Computed values

Task: estimate the r2SCAN result for the (3 0 1) face of PuPd8 (No. 139) (remark: on (301), next to Pd).
Answer: Ea(H2S* dissociation, r2SCAN) 0.08 eV and transition-state (TS) energy for H2S splitting at the r2SCAN level -0.696 eV

Q: What does r2SCAN give for the (2 1 1) face of TmNiB4 (No. 55) (remark: on (211), next to Tm)?
A: The Ea(H2S* dissociation, r2SCAN) is 0.08 eV.

Q: What does r2SCAN give for the (111) surface of NiB (Cmcm) (remark: on (111), S next to B and Ni, H to Ni)?
A: The Ea(H2S* dissociation, r2SCAN) is 0.46 eV and the transition-state (TS) energy for H2S splitting at the r2SCAN level is -0.021 eV.

Q: What does r2SCAN give for the (001) surface of CaTaPd6 (P4/mmm) (remark: on the Pd side of (001), next to Pd)?
A: The Ea(H2S* dissociation, r2SCAN) is 0.11 eV, the DFT-r2SCAN energy of side-by-side H2S dissociation products is -1.65 eV and the transition-state (TS) energy for H2S splitting at the r2SCAN level is -0.522 eV.

Task: estimate the r2SCAN result for the (111) surface of PrNiB4 (I4/mmm) (remark: on (111), S next to Pr, H to Ni and Pr).
Answer: Ea(H2S* dissociation, r2SCAN) 0.07 eV, DFT-r2SCAN energy of side-by-side H2S dissociation products -1.03 eV and transition-state (TS) energy for H2S splitting at the r2SCAN level -0.576 eV

Task: estimate the r2SCAN result for the (110) surface of Hf2Pd3Zn (P4mm) (remark: on (110), S nearest to Hf, H to Pd).
Answer: Ea(H2S* dissociation, r2SCAN) 0.04 eV and transition-state (TS) energy for H2S splitting at the r2SCAN level -0.758 eV

Task: estimate the r2SCAN result for the (1 2 1) face of Sc3Ni4Si4 (No. 71) (remark: on (121), S next to Sc, H to Ni and Sc).
Answer: Ea(H2S* dissociation, r2SCAN) 0.12 eV and transition-state (TS) energy for H2S splitting at the r2SCAN level -0.661 eV

Task: estimate the r2SCAN result for the (1 1 1) face of NiRuGa2 (No. 123) (remark: on (111), next to Ru).
Answer: Ea(H2S* dissociation, r2SCAN) 0.39 eV and transition-state (TS) energy for H2S splitting at the r2SCAN level -0.467 eV